Q: What does r²SCAN+rVV10 give for the band of the C-C stretch of CH bonded to two C (mixed with the bend of CH bonded to two C; the highest in wavenumber of 4 such; 2 modes per cell) at the reacting site after the step O-H* + SiPh(OMe)3 → O-SiPh(OMe)2* + MeOH on amorphous SiO2 with 4.1 OH/nm² (1.5 nm² cell) (remark: one small patch, and a learned potential made the glass; the product may have lower forms)?
A: The proportion of the band due to the named motion is 68 %.

Task: estimate the HSE06 on r²SCAN geometries result for a Ga atom (bonded to 4 O; 3.81 Å from the defect) at an O vacancy holding one H (charge -1; as H on metal; the missing O was bonded to 1 In, 1 Ga and 2 Zn; nearest metals In at 1.7 Å, Zn at 2.1 Å, Zn at 2.2 Å, Ga at 2.6 Å and Ga at 3.5 Å) in amorphous mixed oxide of indium, gallium and zinc in the atomic proportions 1:1:2 (remark: such values missed their lab check; a learned potential made the glass; metals trap two of the electrons, and in HSE06 such forms are almost never as stable as charge +1).
Answer: C_Q (e²qQ/h) of ⁷¹Ga 9.0 MHz

Q: What does ωB97X-D3(BJ) give for the gas-phase reaction Hf(MeCp)2(CH3)2 + cyclo[NHSiH2NHSiH2] → Hf(NHSiH2NHSiH2CH3)(MeCp)2(CH3) (second reactant: a molecular model of a silazane ring of two Si; surface modeled: silicon nitride)?
A: The Hf–C distance in the product (broken bond) is 4.98 angstrom, the Hf–C Mayer bond order in the product (broken bond) is 0.00, the product Hf-N bond length (bond formed by the reaction) is 2.09 angstrom, the Mayer bond order (MBO) of the newly formed Hf–N bond in the product is 0.98, the product Si-C bond length (bond formed by the reaction) is 1.87 angstrom and the Mayer bond order (MBO) of the newly formed Si–C bond in the product is 1.11.

Task: estimate the BEEF-vdW on rev-vdW-DF2 geometries result for an ordered monolayer of the sulfonic acid C10H5F17O3S (R-SO3H → RSO3* + ½ H2, R = 1H,1H,2H,2H-perfluorodecyl) on bare (110)-oriented molybdenum surface (3.58 molecules per nm², 1 per cell) (remark: not checked against measurements).
Answer: average reaction energy per adsorbate (uncoated surface and gas as reference, negative = favourable) -3.07 eV and work function Φ of the uncoated substrate 4.79 eV